Simulation summary

Crystal; Case; Method; Remark; Result
splitting of CHOH* into co-products CH* and OH* on the (111) face of nickel; -; RPBE//rev-vdW-DF2; -; transition-state energy relative to the adsorbed reactant 0.76 eV
*MoF3 → *MoF2 + *F on Mo3Si(110) (Si-terminated); -; RPBE//rev-vdW-DF2; further bonds break past the saddle; transition-state energy relative to the adsorbed reactant 0.00 eV
elementary step Al(CH3)2ClF* + * → Al(CH3)ClF* + CH3* on Al-terminated RuAl(100); -; RPBE//rev-vdW-DF2; -; transition-state energy relative to the adsorbed reactant 0.75 eV
CF2CCHCCF(a) → CCCHCCF2(a) + F(a) on the Al-terminated (001) face of θ-CuAl2; -; rev-vdW-DF2; "this method missed its lab check; the saddle has no imaginary mode on a rigid slab; the saddle is mainly another motion than the bond's breaking"; "transition-state energy relative to the adsorbed reactant 0.06 eV; transition-state level on the energy profile, with the gas-phase reactant as zero -4.44 eV"
the reaction star-C4* → CCC* + C* on Si-terminated NiSi2(111); star-C4: three bare carbon atoms around a fourth; rev-vdW-DF2; "this method missed its lab check; the surface itself rearranges; the barrier may be far too high, as the path may not begin at the reactant's lowest pose"; transition-state energy relative to the adsorbed reactant 0.70 eV
loss of one H atom from adsorbed CHCC to the Ni/Si-terminated NiSi(111) surface, leaving CCC* and H*; -; RPBE//rev-vdW-DF2; -; transition-state energy relative to the adsorbed reactant 1.84 eV
dissociation of adsorbed SiH2F2 into adsorbed SiHF2 and H on W(110); -; optB88-vdW//rev-vdW-DF2; "the same calculation in rev-vdW-DF2 missed its lab check; it probably has a faster way to split"; "transition-state energy relative to the adsorbed reactant 0.09 eV; transition-state level on the energy profile, with the gas-phase reactant as zero -2.04 eV"
bond scission of adsorbed SiClCH3 that gives CH3* and SiCl* on Si-terminated WSi2(112) with the tetragonal crystal structure; -; rev-vdW-DF2; "this method missed its lab check; the surface itself rearranges; a much lower path may exist"; transition-state energy relative to the adsorbed reactant 1.24 eV
the reaction SiF3I* → SiF2I* + F* on Si-terminated tetragonal MoSi2(112); -; optB88-vdW//rev-vdW-DF2; "the same calculation in rev-vdW-DF2 missed its lab check; only an estimate, as no saddle converged"; "transition-state energy relative to the adsorbed reactant 0.73 eV; transition-state level on the energy profile, with the gas-phase reactant as zero 0.27 eV"
the reaction Ru(dmbd)(CO)3* → Ru(CO)3* + dmbd* on Ru(0001) precovered with 7.5 O per nm²; 1.59 nm² cell, dmbd: 2,3-dimethylbutadiene; r2SCAN+rVV10//rev-vdW-DF2; "the same calculation in rev-vdW-DF2 missed its lab check on clean surfaces' barriers; an adsorbed state may be short-lived; a lower path may have been missed; only an estimate, as no saddle converged"; transition-state energy relative to the adsorbed reactant 1.90 eV
the reaction AlH(iPr-amd)* → AlH* + iPr-amd* on Co(0001); iPr-amd: N,N'-diisopropylacetamidinate; rev-vdW-DF2; this method missed its lab check; transition-state energy relative to the adsorbed reactant 0.46 eV
the reaction SiHBr* → SiBr* + H* on Si-terminated C49-TiSi2(021) (axes a < c < b); -; r2SCAN+rVV10//rev-vdW-DF2; the same calculation in rev-vdW-DF2 missed its lab check; transition-state energy relative to the adsorbed reactant 0.36 eV
reaction Rh(EtCp)(cod)* → Rh(EtCp)* + cod* on Rh(111); cod: 1,5-cyclooctadiene; r2SCAN+rVV10//rev-vdW-DF2; "the same calculation in rev-vdW-DF2 missed its lab check; DFT didn't follow the whole path; the slab's lower magnetic state isn't used"; "transition-state energy relative to the adsorbed reactant 1.59 eV; transition-state level on the energy profile, with the gas-phase reactant as zero -0.37 eV"
reaction AlH2(iPr-amd)* → AlH2* + iPr-amd* on Cu(111); iPr-amd: N,N'-diisopropylacetamidinate; rev-vdW-DF2; "this method missed its lab check; only an estimate, as no saddle converged"; "transition-state energy relative to the adsorbed reactant 1.93 eV; transition-state level on the energy profile, with the gas-phase reactant as zero 0.15 eV"
the reaction N2H4* → NH2NH* + H* on Mo/N-terminated β-Mo2N(001); -; optB88-vdW//rev-vdW-DF2; the same calculation in rev-vdW-DF2 missed its lab check; "transition-state energy relative to the adsorbed reactant 0.61 eV; transition-state level on the energy profile, with the gas-phase reactant as zero -1.18 eV"
loss of one H atom from adsorbed COH to the Al/Sc-terminated Al3Sc(111) surface, leaving CO* and H*; -; r2SCAN+rVV10//rev-vdW-DF2; the same calculation in rev-vdW-DF2 missed its lab check; transition-state energy relative to the adsorbed reactant 0.63 eV
dissociation of adsorbed BHOH into adsorbed BOH and H on Mo(110); -; r2SCAN+rVV10//rev-vdW-DF2; the same calculation in rev-vdW-DF2 missed its lab check; transition-state energy relative to the adsorbed reactant 0.11 eV
the reaction AlFI2* → AlFI* + I* on Al/Rh-terminated RhAl(110); -; rev-vdW-DF2; "this method missed its lab check; a bond is so stretched that an adsorbate may be little more than its pieces"; transition-state energy relative to the adsorbed reactant 0.19 eV
decomposition of adsorbed CH3CH to adsorbed CH3C and adsorbed H on silicon-terminated HfSi(210) (indexed with b < c < a); -; r2SCAN+rVV10//rev-vdW-DF2; the same calculation in rev-vdW-DF2 missed its lab check; transition-state energy relative to the adsorbed reactant 1.15 eV
Ir(CH2CHCH)(CO)3* → Ir(CO)3* + CH2CHCH* step on the Si-terminated IrSi(011) surface, indexed with b < a < c; -; rev-vdW-DF2; "this method missed its lab check; a lower path, on which other bonds change too, may exist"; transition-state energy relative to the adsorbed reactant 0.75 eV
CH3CHCH3* dissociation to CH3CCH3* + H* on the (110) face of the γ phase of TiAl, Al-terminated; -; optB88-vdW//rev-vdW-DF2; the same calculation in rev-vdW-DF2 missed its lab check; transition-state energy relative to the adsorbed reactant 1.18 eV
reaction AlCpI2* → AlI2* + (Cp)* on Al/Co-terminated CoAl(110); -; r2SCAN+rVV10//rev-vdW-DF2; "the same calculation in rev-vdW-DF2 missed its lab check; a bond is so stretched that an adsorbate may be little more than its pieces; close to its periodic image, so may depend on the cell's size; the energy of spin polarization is rev-vdW-DF2's; the barrier may be far too high, as the path may not begin at the reactant's lowest pose; only an estimate, as no saddle converged; the slab's lower magnetic state isn't used"; transition-state energy relative to the adsorbed reactant 0.89 eV
reaction Ir(MeCp)(chd)* → Ir(MeCp)* + chd* on Ir(111); chd: 1,3-cyclohexadiene; r2SCAN+rVV10//rev-vdW-DF2; "the same calculation in rev-vdW-DF2 missed its lab check; the path may rise further; only an estimate, as no saddle converged"; "transition-state energy relative to the adsorbed reactant 1.53 eV; transition-state level on the energy profile, with the gas-phase reactant as zero -0.04 eV"
decomposition of adsorbed CNH to adsorbed NH and adsorbed atomic carbon on Al-terminated Al3Ti(110); -; rev-vdW-DF2; this method missed its lab check; transition-state energy relative to the adsorbed reactant 0.52 eV